Simulation summary

r²SCAN+rVV10//rev-vdW-DF2 predicts that the surface reaction CHCHCC_ads → C2H2_ads + C2_ads on CoSi2(111), Si termination (remark: the same calculation in rev-vdW-DF2 missed its lab check) has an activation barrier from the adsorbed reactant of 0.96 eV.

rev-vdW-DF2 predicts that the reaction cyclo[C(CHC)CHCHCHCH]* → CHCHCHC(CH)CHC* on Rh(111) precovered with 3.0 I per nm² (slab area 1.01 × 10⁻¹⁴ cm² per cell) (remark: this method missed its lab check on clean surfaces' barriers) has an activation barrier from the adsorbed reactant of 1.30 eV, a reverse activation barrier from the adsorbed product of 0.41 eV and an energy of the transition state less that on the clean surface, both relative to the gas of 0.57 eV.

optB88-vdW//rev-vdW-DF2 gives the reaction CHNH2* → CHNH* + H* on N/Ti-terminated TiN(100) (remark: the same calculation in rev-vdW-DF2 missed its lab check; the barrier may be too low, as DFT didn't follow the whole path) an activation barrier from the adsorbed reactant of 0.99 eV.

r²SCAN+rVV10//rev-vdW-DF2 predicts that the reaction Al(CH3CH(CH2)CH3)3* → Al(CH3CH(CH2)CH3)2* + CH3CH(CH2)CH3* on Al-terminated θ-CuAl2(001) precovered with 1.6 acac per nm² (1.83 nm² cell, acac: acetylacetonate) (remark: the same calculation in rev-vdW-DF2 missed its lab check on clean surfaces' barriers; only an estimate, as no saddle converged) has an activation barrier from the adsorbed reactant of 0.52 eV and an energy of the transition state relative to the gas-phase reactant of -0.70 eV.

rev-vdW-DF2 predicts that CHCHCHCHCH* → CHCHCHCHC* + H* on Ru(0001) (remark: this method missed its lab check) has an activation barrier from the adsorbed reactant of 0.15 eV.

rev-vdW-DF2 gives the reaction Ta(N(CH3)2)5(NH2)* → Ta(N(CH3)2)5(NH)* + H* on N-terminated ε-TaN(10-11) (remark: this method missed its lab check) an activation barrier from the adsorbed reactant of 0.85 eV.

RPBE//rev-vdW-DF2 gives CCCHO* → CHCC* + O* on Mo(111) an activation barrier from the adsorbed reactant of 0.47 eV.

rev-vdW-DF2 gives the dissociation of adsorbed NH into adsorbed H and N on Si-terminated tetragonal MoSi2(112) (remark: this method missed its lab check) an activation barrier from the adsorbed reactant of 1.28 eV.

optB88-vdW//rev-vdW-DF2 predicts that HCN* → CN* + H* on the Si/Ti-terminated C54-TiSi2(131) surface (lattice parameters a < b < c) (remark: the same calculation in rev-vdW-DF2 missed its lab check; the surface itself rearranges) has an activation barrier from the adsorbed reactant of 0.83 eV.

optB88-vdW//rev-vdW-DF2 predicts that the reaction NO* → N* + O* on Ir(111) precovered with 9.7 O per nm² (1.03 nm² cell) (remark: the same calculation in rev-vdW-DF2 missed its lab check on clean surfaces' barriers; the layer rearranges into a higher form than its reference, and a lower one may exist; the barrier may be too high, as the path starts above the reactants' lowest state; the search may have missed a lower arrangement of the layer) has an activation barrier from the adsorbed reactant of 2.25 eV and a reverse activation barrier from the separately adsorbed products of 1.26 eV.

optB88-vdW//rev-vdW-DF2 predicts that the reaction Ir(C2H4)(Cp)* → Ir(Cp)* + C2H4* on Si-terminated IrSi(011) (axes b < a < c) (remark: the same calculation in rev-vdW-DF2 missed its lab check) has an activation barrier from the adsorbed reactant of 0.71 eV.

RPBE//rev-vdW-DF2 gives CH3CHCH* → CH3CCH* + H* on Cu(111) an activation barrier from the adsorbed reactant of 1.07 eV.